Computed values

| compound | symmetry | theory | result |
|---|---|---|---|
| trigonal PbSn$_3$O$_8$ | #154 | r2SCAN | volumetric mass density 5.78 g/cm³; signed distance to the hull of all other phases (positive above) 399 meV per atom; cohesion energy 4.19 eV per atom |
| hexagonal Nb$_2$Co$_3$Ga | #194 | r2SCAN | volumetric mass density 8.72 g/cm³; signed distance to the hull of all other phases (positive above) 55 meV per atom; cohesion energy 5.20 eV per atom; DOS at E$_F$ 0.70 per eV per atom |
| cubic In$_3$O$_4$ | #227 | r2SCAN | volumetric mass density 6.82 g/cm³; signed distance to the hull of all other phases (positive above) 116 meV per atom; cohesion energy 4.28 eV per atom; DOS at E$_F$ 0.19 per eV per atom |
| orthorhombic ZnGa$_2$GeN$_4$ | #31 | r2SCAN | volumetric mass density 6.10 g/cm³; signed distance to the hull of all other phases (positive above) -1 meV per atom; cohesion energy 4.27 eV per atom |
| monoclinic ZnSnSbP | #9 | r2SCAN+rVV10 | volumetric mass density 5.30 g/cm³; signed distance to the hull of all other phases (positive above) 24 meV per atom; cohesion energy 3.01 eV per atom |
| monoclinic sodium cuprate(III) | #12 | r2SCAN+U | volumetric mass density 4.34 g/cm³; signed distance to the hull of all other phases (positive above) -63 meV per atom |
| rhombohedral ErSiO | #166 | HSE06 | volumetric mass density 7.02 g/cm³; signed distance to the hull of all other phases (positive above) 5 meV per atom |
| orthorhombic Sc$_4$PtTe | #62 | r2SCAN | volumetric mass density 6.36 g/cm³; signed distance to the hull of all other phases (positive above) 10 meV per atom; cohesion energy 4.99 eV per atom; DOS at E$_F$ 0.74 per eV per atom |